Task: estimate the DFT (LDA) result for Mn6S4SeTe in Cm, monoclinic (remark: not the ground state; doubtful: it includes the strain energy of another functional's geometry).
Answer: formation energy per atom -0.01 eV per atom

Q: What does DFT-r2SCAN give for IrRu3 intermetallic in C2/m, monoclinic?
A: The formation energy per atom is 0.03 eV per atom.